Calculated properties

* Ag2NiMnO4 (P2/m), (11-1) surface: r2SCAN+U work function φ 5.52 eV
* (001)-oriented tetragonal HoSe$_{2}$ surface (P4/nmm): r2SCAN+rVV10 work function φ 5.24 eV
* CdZn2Te3 (Cc): r2SCAN crystallographic density D$_{x}$ 5.66 g/cm3, energy relative to the most stable decomposition products 6 meV per atom, cohesive energy E$_{c}$ 2.37 eV atom⁻¹
* Mn3Co4Al (I4/mmm), (102) surface: r2SCAN work function φ 4.01 eV